ordered Sr<sub>0.5</sub>Ca<sub>0.5</sub>Br<sub>0.5</sub>Cl<sub>1.5</sub> (R3m, no. 160) | MACE-MPA-0 (machine-learned potential) (remark: doubtful: the cell and its end members may not have kept one structure) | mixing enthalpy with respect to R-3m SrCaCl<sub>4</sub> and R-3m SrCaBr<sub>4</sub> 9.279 meV/atom